Computed values

r2SCAN+rVV10 predicts that Cl on N's site beside Cl on N's site in free-standing monolayer h-BN (remark: the same atoms are lower as another defect; an unsure charge correction; such values missed their lab check) has a transition level above valence band (+2/+1) of -0.92 eV, a transition level relative to the vacuum level (+2/+1) of -6.96 eV, a transition level above valence band (-1/-2) of 5.84 eV and a transition level relative to the vacuum level (-1/-2) of -0.20 eV.
rev-vdW-DF2 predicts that Mo(PF3)6 adsorbed on Si-terminated tetragonal MoSi2(112) precovered with 19.4 Mo per nm² (1.65 nm² cell) has a shortest bond from adsorbate F to surface Mo of 2.37 Å, a longest Mo-P bond length within the adsorbate of 2.38 Å and a longest F-P bond length within the adsorbate of 1.63 Å.
HSE06-D3(BJ)//r2SCAN+rVV10 predicts that the reaction AlMe3 → AlMe2* + Me* (dissociative adsorption) on rutile TiO2 (110) with no adsorbates (1.15 nm² cell) (remark: r2SCAN+rVV10 missed its lab check on barriers; a barrierless path may exist; sensitive to the slab's thickness) has an activation barrier (from the adsorbed state) of 0.07 eV and a transition-state energy (relative to the separated reactants) of -1.66 eV.
HSE06 hybrid DFT gives a carbon–scandium defect pair (C_O–Sc_Hf) in monoclinic HfO2 (charge +2, spin 1/2, on the O site with 3 Hf at a mean 2.08 Å, about C1 symmetry) a net spin on all the C atoms of 0.54 electrons, a net spin on all the Hf atoms of 0.17 electrons, a net spin on all the O atoms of 0.29 electrons and a net spin on all the Sc atoms of 0.00 electrons.
r2SCAN meta-GGA gives a beryllium–selenium defect pair (Be_Ga–Se_As) in ZB GaAs (charge 0, atom: Be with 3 As at 2.28 Å and 1 Se at 2.39 Å, part of the defect) a Bader charge of Be (ground state) of 1.55 e.
DFT (PBEsol) predicts that interstitial N next to a vacancy of Al in Al3V (space group I4/mmm) (vacancy on the 2b Al site, D022 structure) (remark: not checked against measurements) has a formation energy relative to that of N's most stable site (extreme Al-rich limit, where a native defect costs no energy) of 1.49 eV, a formation energy relative to that of N's most stable site (extreme V-rich limit, where a native defect costs no energy) of 0.18 eV and a formation energy relative to that of N's most stable site (chemical potentials midway between their two extremes) of 0.55 eV.
RPBE on r2SCAN geometries gives diffusion of interstitial iron in hexagonal Ti (space group P63/mmc, hexagonal) (remark: not checked against measurements; activation energies built on it missed their lab check) a migration barrier (along [001]) of 0.12 eV and a upper bound on the migration barrier (in all three dimensions) of 0.34 eV.
harmonic transition-state theory on rev-vdW-DF2 gives CH3CH2OH* → CH3CHOH* + H* on Cp-precovered Ru(0001) (1.9 Cp/nm²) (1.59 nm² cell) (remark: this method missed its lab check on clean surfaces' barriers; any barrier to entering the layer is left out) a log10 of the reaction probability per collision from the gas (300 °C, if the layer doesn't block it) of -3.6.